## amorphous SrTiO3, reaction Ti-O + NH3 → Ti-NH2 + H-O of one molecule with one Ti-O bond, at one 1.98 Å bond picked for a low transition state and for a low product, with the attacked Ti bonded to 5 O, and the leaving O to 3 Ti and 1 Sr at angles of 96°, 107° and 156° to the bond, with the molecule beside it, before it reacts
r2SCAN+rVV10 results
remark: a learned potential made the glass; other bonds change too
Bader charge on the attacked Ti atom: 2.20 e
Bader charge q(O) of the leaving atom: -1.35 e
Bader charge on the N atom of the molecule: -1.43 e
Bader charge of the transferred hydrogen: 0.48 e